compound, space group, case, theory, remark, electron effective mass [m_e]
ordered W0.5Mo0.5O3, P2_1/m, -, LDA, -, 0.48
ordered Si0.5Ge2.5N4, Pm, -, GLLB-SC, -, 0.29
MoSSe, P6_3mc, "+1.6% uniaxial strain along [1-100], other dimensions held", TASK, doubtful, 0.60
Te2MoO9, Cmmm, -, PW91, doubtful: the gap is so narrow that the bands may be inverted, 0.35
MgPbO2, P4mm, on the lattice of MgSnO2, rev-vdW-DF2, -, 0.37
PbAl2HfO6, I-42m, -, PBE, -, 1.01
HfZrS2Se2, P3m1, +1.2% biaxial strain in the (0001) plane, LDA+SOC, doubtful: the gap is so narrow that the bands may be inverted, 0.50
LiCuIn2Te4, I-4, +1% biaxial strain in the (001) plane, optB88-vdW, -, 0.09
BaCaTi2O6, Imm2, -, TASK, -, 1.00
Mg3Zn2Cd3Se8, Pm, -, PBEsol, -, 0.11
MgSn5O6, P4mm, -, PBE+D3(BJ), -, 0.35
Ga5P2AsSb2, Cm, -, rev-vdW-DF2, doubtful: the gap is so narrow that the bands may be inverted, 0.03
PbSrHfSnO6, Pmmm, on the lattice of BaSrHfSnO6, r²SCAN, doubtful, 0.54
SnSiO4, I-4, -, r²SCAN, -, 0.58
Cd5PbS6, Cm, on the lattice of Cd5HgS6, r²SCAN, -, 0.31
SnGeSiN4, Pm, -, rSCAN, -, 0.28